First-principles data

Within r2SCAN+rVV10, the reaction Si-H* + AlMe3 → Si-AlMe2* + CH4 (ligand exchange on a hydrogen-ended surface) on H/Si(111) at a coverage of one H on each first-layer Si (1.15 nm² cell) (remark: its k-points omit Γ, so the gap may be too wide) is found to have an E_LUMO − E_vac of the slab after reaction, with any gaseous byproduct removed of -3.37 eV.
The reaction O-H* + SiH2(NHtBu)2 → O-SiH(NHtBu)2* + H2 (first ligand exchange) on a-SiO2 slab with a surface OH concentration of 4.1 per nm² (1.45 nm² cell) was studied in HSE06-D3(BJ)//r2SCAN+rVV10 (remark: one patch of a glass that a learned potential made), where its E_LUMO − E_vac of the slab after reaction, with any gaseous byproduct removed equals -1.42 eV.
The etch step (*Ge)3GeF + HF(g) + H2O(g) → (*Ge)2GeF2 + *GeH + H2O(g) (HF breaking the Ge-Ge back bond, with H2O as the proton's relay) on H/Ge(111) at a coverage of one H on every top-layer Ge atom (1.25 nm² cell) was studied in r2SCAN+rVV10 (remark: its k-points omit Γ, so the gap may be too wide), where its vacuum-referenced energy of the slab's lowest unoccupied state after reaction and desorption of any volatile product equals -3.65 eV.